clean Si(001)-2×1, band of the symmetric Si-H stretch of SiH3 bonded to Sn (one mode per cell) at the reacting site after the step SiH4(g) → SiH3* + H* (at the two atoms of one dimer (bare Si and bare Sn)), 2.4 nm² cell | r2SCAN+rVV10 (remark: the product may have lower forms) | harm. freq. 2198 1/cm | anharmonic frequency (Morse estimate) 2120 1/cm | harmonic vibrational frequency upon H-to-D isotopic substitution 1565 1/cm
4H-SiC (P63mc), As on Si's site next to a vacancy of C, on the hexagonal site of Si and the quasi-cubic site of C, net spin 1 μB at charge 0 and 0 μB at charge -1 | r²SCAN (remark: such values missed their lab check) | reorganization energy in charge state 0, from the optimized geometry of charge state -1 0.51 eV | S (q = 0, from the q = -1 geometry) 16 | effective phonon frequency ħΩ for charge state 0 in the 0/-1 configuration coordinate diagram 27 meV | reorganization energy in charge state -1, from the optimized geometry of charge state 0 0.50 eV | S (q = -1, from the q = 0 geometry) 12 | effective phonon frequency ħΩ for charge state -1 in the 0/-1 configuration coordinate diagram 36 meV
aqueous cleavage of the Ti-N bond of Ti(NH2)3-NHTi(NH2)3 (a cluster model of a nitrogen-rich nitride of Ti) by HF, 3 added explicit waters, c(etchant) = 1 mol/L, via initial addition of the new group to the metal | LC-ωPBE-D3(BJ)/SMD//B3LYP-D4 (remark: this method missed its lab check; the change with temperature is unreliable; the metal has fewer neighbors than in many solids, so may react far more easily than its film; the metal may hold too few waters; ωB97M-V's barriers on metals are below measured ones; forms with a further bridge, which can be much lower, were left out) | log10 of the Eyring rate constant per bond (s⁻¹) at 80 °C and 1 M etchant 5.6
interstitial O at the coincidence interface of Al3Sc(111) with O-terminated α-quartz SiO2(0001), one solute atom per 0.87 nm², matched at 3:4 surface cells, rotated by 30°, SiO2 strained by 1.7% and 1.7% | PBEsol (remark: the same calculation in r2SCAN missed its lab check; an idealized interface, with no sites tried inside the SiO2; the partner has distorted; a lower structure may exist; the conductor would break within itself first; the fracture surfaces are metastable; the bare oxygen-rich face may have a lower form) | Rice-Wang ΔW_sep per solute, solute retained on the cleaved Al3Sc surface (< 0 embrittling) 0.47 eV
isolated neutral Cu–Cs diatomic system, zero of energy at infinitely separated atoms, lowest electronic state obtained | scalar-relativistic ωB97M-V (remark: not checked against measurements) | interatomic potential at 2.4 Å -0.855 eV
ZrO2(-111) (monoclinic, clean surface), Hf atom (in C6H18HfN3; bonded to 3 N, and to 3 O of the surface) of the adsorbed product of the step Hf(NMe2)4 → Hf(NMe2)3* + NMe2*, adsorbate coverage of 0.75 per nm² | r2SCAN on r2SCAN+rVV10 geometries (remark: the product may have lower forms) | Bader atomic charge q(Hf) in the electronic ground state 2.47 e | Bader atomic charge q(Hf) in the core-hole final state, hole charge counted 2.52 e | ΔN_Bader of the adsorbate (core-hole state minus ground state, overestimates charge transfer) 0.40
AlAs (F-43m), O on As's site at the antiphase boundary on (110), after sliding sideways from the ideal structure, charge +1 | r²SCAN (remark: not checked against measurements; the reference site may not be converged; the charge may not stay on the guest) | segregation energy at the site closest to the fault plane (negative = bound) -0.594 eV
graphite (0001), one impact of a neutral 30 eV Ar atom, incident along the normal, aimed at a point 0.1 Å from the highest C atom, on a line that passes 0.10 Å from C at the top and 1.36 Å from C at the top, slab at 0 K, depths below the host's highest atom, negative above it | r2SCAN molecular dynamics (remark: one trajectory, not a mean) | kinetic energy of the substrate at t = 67.8 fs 12.52 eV | kinetic energy of the substrate at t = 83.1 fs 11.98 eV | kinetic energy of the substrate at t = 95.7 fs 10.19 eV | kinetic energy of the substrate at t = 108 fs 6.47 eV | kinetic energy of the substrate at t = 149.4 fs 14.03 eV
strontium- and germanium-codoped wurtzite AlN, with 8.33% and 8.33% of cation sites occupied, respectively, no applied stress, one SQS realization with cell contents Al40Sr4Ge4N48 | PBEsol (remark: the same calculation in HSE06 missed its lab check) | computed electronic band gap (counting any defect levels) 2.18 eV
m-hafnia, substitutional C on the O site adjacent to the H interstitial, 4-fold Hf-coordinated O site, mean distance 2.20 Å, total magnetic moment 1 μB for q = 0 and 0 μB for q = -1, metastable configuration for q = 0 | HSE06 + one-dimensional multiphonon theory (remark: one charge is never the lowest (negative U); the host also self-traps holes; other routes probably dominate; such values missed their lab check badly, and real capture can be far faster) | direct nonradiative multiphonon hole capture cross section at room temperature, initial charge state -1 6.3e-20 cm² | direct nonradiative multiphonon hole capture cross section at T = 150 K, initial charge state -1 1.5e-20 cm² | direct nonradiative multiphonon hole capture cross section at T = 450 K, initial charge state -1 3.8e-19 cm² | direct multiphonon hole capture coefficient at room temperature for the defect in charge state -1 4.2e-13 cm³/s | apparent activation energy Eσ for hole capture at charge -1, from the cross-section near 300 K 0.09 eV
isolated neutral Ca–Ca diatomic system, zero of energy at infinitely separated atoms, lowest electronic state obtained | scalar-relativistic r2SCAN (remark: not checked against measurements) | interatomic potential at 3 Å 0.235 eV | interatomic potential at 3.25 Å 0.054 eV | interatomic potential at 3.5 Å -0.050 eV | interatomic potential at 3.75 Å -0.198 eV
oxygen vacancy near the a-Al2O3/a-InGaZn4O7 interface, distance to interface 1 = 3.7 Å, in a-InGaZn4O7, nearest neighbors 1 × In, 3 × Zn | HSE06 (remark: one site in one model; shallow levels aren't counted; a lower structure may be missing) | stable charge state q at EF = EV (amorphous InGaZn4O7) 2 e | stable charge q with the Fermi energy at the amorphous InGaZn4O7 conduction-band edge 0.00 e